First-principles data

We ran transition-state theory on ωB97M-V//r²SCAN+rVV10 on the etch step (*O)3Si(OH) + HCl(g) → (*O)3SiCl + H2O(g) (HCl replacing OH) on amorphous SiO2 surface with 4.1 OH nm⁻² (Si site, starting Si-O bonds (Å): 1.59, 1.61, 1.64, 1.65, cell 1.45 nm²) (remark: r2SCAN+rVV10 missed its lab check on barriers; a lower path may exist; one patch of a glass that a learned potential made; one site of one small amorphous model; the surface is metastable, as it has a lower form) and found that its log10 of the rate in s⁻¹ at which a free site reacts over the barrier with the gas at 1 Torr, 25 °C is -14.4, its log10 of the rate in s⁻¹ at which a free site reacts over the barrier with the gas at 1 Torr, 250 °C is -7.1, its log10 of the rate in s⁻¹ at which a free site reacts over the barrier with the gas at 1 Torr, 600 °C is -3.2, its log10 of the surface reaction rate constant in s⁻¹ at 25 °C, from the adsorbed state is -10.6, its log10 of the surface reaction rate constant in s⁻¹ at 250 °C, from the adsorbed state is -0.7 and its log10 of the surface reaction rate constant in s⁻¹ at 600 °C, from the adsorbed state is 4.6. When the etch step (*O)2(*SiH)SiF + HF(g) → (*O)2SiF2 + *SiH2 (HF breaking the Si-Si dimer bond; O inserted in two of its back bonds) on mono-H-terminated Si(100)-(2×1) (one H bonded to each dimer atom) (cell area 1.18 nm²) is calculated with transition-state theory on HSE06-D3(BJ)//r²SCAN+rVV10 (remark: r2SCAN+rVV10 missed its lab check on barriers), the log10 of the rate in s⁻¹ at which a free site reacts over the barrier with the gas at 1 Torr, 25 °C is -21.1, the log10 of the rate in s⁻¹ at which a free site reacts over the barrier with the gas at 1 Torr, 250 °C is -10.8, the log10 of the rate in s⁻¹ at which a free site reacts over the barrier with the gas at 1 Torr, 600 °C is -5.2, the log10 of the surface reaction rate constant in s⁻¹ at 25 °C, from the adsorbed state is -15.2 and the log10 of the surface reaction rate constant in s⁻¹ at 250 °C, from the adsorbed state is -3.6. We ran transition-state theory on r²SCAN+rVV10 on the etch step (*Ge)2(*SiH)GeH + HF(g) → (*Ge)2GeHF + *SiH2 (HF breaking the Ge-Si dimer bond) on Si0.5Ge0.5(100)-(2×1), with one H on each dimer atom (cell area 1.22 nm²) (remark: this method missed its lab check on barriers; one random arrangement of the alloy) and found that its log10 of the rate in s⁻¹ at which a free site reacts over the barrier with the gas at 1 Torr, 25 °C is -18.9, its log10 of the rate in s⁻¹ at which a free site reacts over the barrier with the gas at 1 Torr, 250 °C is -9.3, its log10 of the rate in s⁻¹ at which a free site reacts over the barrier with the gas at 1 Torr, 600 °C is -4.1 and its log10 of the surface reaction rate constant in s⁻¹ at 25 °C, from the adsorbed state is -12.5.